Formula; Symmetry; Case; Method; Remark; Theoretical bandgap energy [eV]; experiment
YInV2O8(100) slab; I-4m2, tetragonal; 10.5-Å-thick slab; HSE06 hybrid DFT; -; 4.20; -
LaIr2In2; I4/mmm; (100) surface, 4.3 Å film; HSE06 hybrid DFT; -; 0.00; -
Y3Co2Ni(110) slab; P4/mmm, tetragonal; 9.4-Å-thick slab; HSE12s; -; 0.00; -
BaCuBSe3(100) slab; C2/m, monoclinic; 10.3-Å-thick slab; HSE12s+SOC; doubtful: the cells may differ in a second way, such as a distortion that only some of them made, so their differences needn't come from the stated change; 1.81; -
Zn3SSe2; Cc, monoclinic; -; HISS; -; 3.05; -
Ag2SiTeSe2; Imm2, orthorhombic; -; HSE06 hybrid DFT; -; 0.99; -
YCo2AlC(100) slab; Cmcm, orthorhombic; 3.8-Å-thick slab; HSE12s; -; 0.00; -
Co2Pt2Ni3; Cm, monoclinic; -; r2SCAN meta-GGA; -; 0.00; -
Hf3ZrNi4Ga2Sb2; C2; -; DFT (PBEsol); -; 0.48; -
Sr2Ga3; Cmcm; (001) surface, 6.5 Å film; r2SCAN meta-GGA; -; 0.00; -
Ga2BN3(100) slab; Imm2, orthorhombic; 7.4-Å-thick slab; HSE06 hybrid DFT; -; 2.96; -
Cd2HgSSe2(11-20) slab; P3m1, trigonal; 8.5-Å-thick slab; HISS; -; 2.27; -
cupric tungstate(001) slab; P21/c, monoclinic; 7.9-Å-thick slab; HSE06 hybrid DFT; not the ground state; 3.11; CuWO4 (phase not stated): band gap 2.3 eV (approximate, n-type)
FePd3(11-20) slab; R-3m, rhombohedral; 5.4-Å-thick slab; HSE06 hybrid DFT; -; 0.00; bulk FePd3 (Pm-3m): band gap 0 eV (a metal, no gap)
SrO3(100) slab; Aea2, orthorhombic; 17.6-Å-thick slab; HSE06 hybrid DFT; -; 4.35; -
VMo2; P21/m, monoclinic; -; DFT-LDA; -; 0.00; -